{"compound": "Y₄AsTe₃(100) slab", "space_group": "I4/mmm", "system": "9.0 Å thin film", "method": "r²SCAN+SOC", "work function [eV]": 2.80}
{"compound": "Y2AgSe", "space_group": "Cmcm", "system": "(110) surface, 3.9 Å film", "method": "r²SCAN", "work function [eV]": 2.90}
{"compound": "Ta₂W₂MoS₁₀", "system": "Vac_Ta× center (site 1 of 2) in a sheet, periodic cell with 30 atoms", "method": "rev-vdW-DF2", "work function [eV]": 5.93}
{"compound": "La3Y2", "system": "(10-11) film, about 9 Å thick ({733} on the underlying cubic axes)", "method": "HISS", "work function [eV]": 3.15}